Simulation summary

We ran r²SCAN on YAu2Zn3 (C2/m) and found that its ⟨q_Bader⟩(Y) is 1.82 e, its ⟨q_Bader⟩(Au) is -1.24 e and its ⟨q_Bader⟩(Zn) is 0.22 e. When Y6Ir5Ag (Immm) is calculated with r²SCAN, the width of the photon-energy range with hyperbolic dispersion is 0.00 eV and the mean imaginary part of the interband dielectric function from 800 to 2500 nm is 47. When Pd2RhGe (Fmmm) is calculated with r²SCAN, the absorption cross section per unit volume of a small sphere in water from 400 to 700 nm is 13 μm²/μm³ and the absorption cross section per unit volume of a small sphere in water from 700 to 1350 nm is 3.9 μm²/μm³. We ran r2SCAN+rVV10 on PbSnSe2 (P4/mmm) and found that its electronic DOS at the Fermi energy is 0.010 per eV per atom. When NiCu (Pnma) is calculated with r²SCAN, the saturation magnetization is 0.25 T and the spin polarization P at the Fermi energy is -72 %. When MgMn2Br6 (C2/m) is calculated with r2SCAN+U+rVV10, the shortest Mg–Br bond length is 2.67 angstrom and the shortest Mn–Br bond length is 2.69 angstrom. When Mg(OH)F (P212121) is calculated with r2SCAN + spin-orbit coupling, the valence-band spin splitting is 8 meV and the spin splitting of the conduction band is 0.00 meV. We ran r²SCAN on La2Rh2Zn (C2/c) and found that its real part ε_1 of the complex permittivity for 633 nm light is 3.5 and its imaginary permittivity ε″ at 633 nm is 20. When Ir2Al8Si (C2/m) is calculated with r²SCAN, the absorptive part of the interband relative permittivity at 3 eV is 29 and the absorptive part of the interband relative permittivity at 5 eV is 10. We ran r²SCAN on ScFe2Al4 (I4/mmm) and found that its formation energy from the elements is -0.31 eV atom⁻¹. We ran r²SCAN on NaPbPdO4 (C2/c) and found that its E(VB) − E(VB−1) in the spin channel of the valence-band maximum is 0.09 eV. When KTl3F6 (P21/c) is calculated with r²SCAN, the ΔE_hull is 7 meV per atom, the cohesive energy E_c is 3.45 eV atom⁻¹, the theoretical density is 6.55 g/cm³ and the DFT+SOC formation energy is -2.159 eV atom⁻¹.